| Crystal | System | Functional | Remark | BE(Mo 3d5/2) relative to the Fermi edge with single-line experimental calibration [eV] | Mo 3d5/2 binding energy shift relative to the substrate peak [eV] | Initial-state term of ΔEB(Mo 3d5/2) relative to the substrate line [eV] | Relaxation contribution to the Mo 3d5/2 chemical shift with respect to the substrate peak [eV] |
|---|---|---|---|---|---|---|---|
| O(2×1)/Mo(110) with threefold-hollow adsorption at θ_O = 0.5 | surface Mo atom (bonded to 2 O and 10 Mo, and to C of the adsorbate; 1.0 Å below the adsorbate-free surface's top heavy atom) beside reacted HfCp2Me2 (split into C11H13Hf (on O) and CH3 (on Mo)), at a coverage of 0.89/nm² | r2SCAN ΔSCF on r2SCAN+rVV10 geometries | its lab check passed, but had no case like this; other products may be lower | 228.36 | 0.46 | 0.59 | -0.13 |